| crystal | space group | case | method | remark | result |
|---|---|---|---|---|---|
| stannite-type Cu2HgSiTe4 | - | (101) face, terminated by a half-occupied layer of Hg, with Te beneath, from the bulk band edges | r²SCAN+rVV10 | - | ionisation energy 4.51 eV |
| rhombohedral Sb2Te3 | R-3m | interstitial Ta | r²SCAN+rVV10 with HSE06 band edges | - | unpaired electron count at charge +3 0.00; unpaired electron count at charge +2 1 |
| YZnPO | No. 166 | Vac_O | r²SCAN with HSE06 band edges | further charges may be stable | double donor level (2+/+) above E_v 0.33 eV; double donor level (2+/+) below E_c 1.72 eV; donor level (+/0) above E_v 0.96 eV; donor level (+/0) below E_c 1.09 eV |
| Ni3(BO3)2 | Pnnm | (001) surface, ending in Ni over 2 O | r²SCAN+U | - | shift of the outer Ni atoms toward the vacuum, relative to the slab midplane -0.24 Å |
| alpha-arsenic selenide | - | Sn_As, 4e site (0.37, 0.2, 0.76) | HSE | - | free-to-bound emission linewidth at room temperature (electron capture in charge state 0) 0.35 eV |
| La2YMg6 | No. 191 | (0001) face, terminated by a half-occupied layer of La2Y, with 6 Mg beneath | r²SCAN | - | workfunction 2.80 eV |
| K2MgH4 | No. 139 | Ba_K | r²SCAN with HSE06 band edges | - | PL band width W(300 K) for hole capture by the 0 state 0.49 eV |
| Na2Pd(NO3)4 | No. 14 | (001) face, terminated by a half-occupied layer of O, with O, N, O, a half-occupied layer of O and Na beneath, from the bulk band edges | HSE | - | EA 4.64 eV |
| β-gallium(III) oxide | No. 12 | Al_Ga–Ge_Ga pair | HSE | - | binding energy (> 0 is attractive) for Fermi level at the host's own trapped hole's level 0.01 eV; binding energy (> 0 is attractive) for E_F = E_v + E_g/2 0.01 eV; binding energy (> 0 is attractive) for n-type limit, E_F = E_c 0.01 eV; binding energy (> 0 is attractive) for neutral defects 0.01 eV |
| beta-zinc diphosphide | - | O_P, 4e site (0.08, 0.74, 0.89) | r²SCAN with HSE06 band edges | - | unpaired electron count at charge +1 0.00; unpaired electron count at charge 0 1; unpaired electron count at charge -1 0.00 |
| W3NiB3 | Cmcm | (001) surface, ending in half a plane of Ni over WB | r²SCAN | - | shift of the outer Ni atoms toward the vacuum, relative to the slab midplane -0.12 Å |
| Al3.75Ir0.25C3 | No. 166 | random solid solution | r²SCAN | - | ΔH_f -0.10 eV per atom |